{"formula": "LiSr2AlSi2", "sg": "Pmc2_1", "xc": "r2SCAN", "ΔHf [eV atom⁻¹]": -0.5}
{"formula": "BaMg2As2", "sg": "I4/mmm", "xc": "r2SCAN", "D_calc [g/cm3]": 4.31, "energy relative to the most stable decomposition products [meV/atom]": 35, "E_coh [eV atom⁻¹]": 3.36}
{"formula": "Cs2ZnF4", "sg": "Pnma", "xc": "r2SCAN", "ΔHf [eV atom⁻¹]": -2.8}
{"formula": "MgPt", "sg": "P2_13", "xc": "r2SCAN", "width of the photon-energy range with indefinite permittivity [eV]": 0.00, "chroma C*": 4, "CIELAB L*": 82, "a*": 1, "b* component in CIE L*a*b* color space": 4, "minimum plasma energy over polarizations [eV]": 5.07}
{"formula": "Ti2Pd2In", "sg": "P4/mbm", "xc": "r2SCAN", "magnetization M [μ_B/atom]": 0.0}
{"formula": "CaPtN", "sg": "P4/mmm", "case": "wavelength: 633, thickness: 10", "xc": "PBEsol", "a*": -2, "b* component in CIE L*a*b* color space": 2, "chroma C*": 3, "solar absorptance of a flat surface [%]": 47, "light transmittance τv of a layer of thickness 10 nm under daylight illumination [%]": 45, "width of the photon-energy range with indefinite permittivity [eV]": 1.36}
{"formula": "MgGa2Ge2O8", "sg": "P2_1", "xc": "r2SCAN", "magnetization M [μ_B/atom]": 0.0}
{"formula": "CdZnSi2As4", "sg": "I-4", "xc": "r2SCAN+rVV10", "mean effective mass m* of the heavier charge carrier [m₀]": 0.42}
{"formula": "Si17N21", "sg": "C2/m", "xc": "DD-r2SCANH", "computed band gap Eg [eV]": 4.3}
{"formula": "SrCaPb2S4", "sg": "P2_1/m", "xc": "r2SCAN", "hole effective mass in the heaviest direction [m₀]": 11.12, "separation ΔE between the top valence band and the next lower band at the hole band edge [eV]": 0.16, "minimum CB to CB+1 separation ΔE_min around the CBM [eV]": 0.00, "minimum splitting between the top two valence bands near the VBM [eV]": 0.00, "abs(Ec↑ − Ec↓) [eV]": 0.00, "depth of the highest opposite-spin valence state below the valence band maximum [eV]": 0.00}
{"formula": "LiGa(CN2)2", "sg": "C222", "xc": "r2SCAN", "remark": "without LO-TO splitting", "highest phonon wavenumber at q = 0 (without LO–TO splitting) [cm⁻¹]": 2132}
{"formula": "3R delafossite YCuO2", "xc": "HSE06", "computed Eg^dir [eV]": 4.01}